[PBE] SnSe2 in Fd-3m, #227, (001) facet, film thickness 8.3 Å: ionization potential = 5.65 eV